Simulation summary

Ti$_8$Ta$_{17}$W$_7$ in Fm$\bar{3}$m by r2SCAN => net moment 0.2 μB/atom
NiZn$_2$ in Cmcm by r2SCAN => net moment 0.0 μB/atom
Ac$_2$MgSiN$_4$ in P2$_1$/m by r2SCAN => net moment 0.0 μB/atom
ordered CsI$_{0.1}$Cl$_{0.9}$ in P4/mmm by r²SCAN+rVV10 => net moment 0.0 μB/atom
Ca$_4$GeTeSeS$_3$ in P4/nmm by r²SCAN+rVV10 => net moment 0.0 μB/atom
CuAlTe$_2$ in I$\bar{4}$2d by HSE06 => net moment 0.0 μB/atom
TiClF3 in I41/a by r2SCAN => net moment 0.0 μB/atom
MgPt2Sn3 in Pn-3m by r2SCAN => net moment 0.0 μB/atom
Mn$_5$Ga$_3$ in Cmmm by r2SCAN => net moment 0.0 μB/atom
TmTiO$_3$Cl in C2/m by r2SCAN (remark: 4f moments left out) => net moment 0.0 μB/atom
ScRuCuTe in F$\bar{4}$3m by r²SCAN+rVV10 => net moment 0.0 μB/atom
TiRhSn in F$\bar{4}$3m by r2SCAN => net moment 0.3 μB/atom
Be49C17N10 in Cm by r2SCAN => net moment 0.0 μB/atom
BaLa$_2$NiO$_5$ in P$\bar{4}$2$_1$m by r²SCAN+U => net moment 0.0 μB/atom
Ta$_2$NiCuAl$_2$ in C2/m by r2SCAN (remark: the magnetic order is undecided) => net moment 0.1 μB/atom
SrCo$_7$F$_{16}$ in Fm$\bar{3}$m by r²SCAN+U (remark: the magnetic order is undecided) => net moment 0.1 μB/atom
FeVSi$_2$O$_6$ in P2$_1$/c by r²SCAN+U => net moment 0.0 μB/atom
Ca$_3$Ho$_3$MnBi$_2$ in P$\bar{6}$2m by r2SCAN (remark: 4f moments left out) => net moment 0.2 μB/atom
KIr$_3$O$_6$ in Cmcm by r2SCAN => net moment 0.0 μB/atom
LuScAl$_2$O$_6$ in P2$_1$/m by HSE06 => net moment 0.0 μB/atom
La$_3$Bi$_2$Ga$_3$O$_{12}$ in P1 by r2SCAN => net moment 0.0 μB/atom
YScGe$_2$ in Amm2 by r²SCAN+rVV10 => net moment 0.0 μB/atom
Na$_4$GeTe$_4$ in P$\bar{4}$2$_1$c by r²SCAN+rVV10 => net moment 0.0 μB/atom
Ga$_2$Te$_2$Se in Cc by r²SCAN+rVV10 => net moment 0.0 μB/atom